DFT results

We ran r2SCAN on AgMg(SO₄)₂ (P2₁/c, No. 14) and found that its volume is 12.5 Å³/atom.
When SrCo₂F₆ (P-31m, No. 162) is calculated with r2SCAN+U, the volume is 14.3 Å³/atom.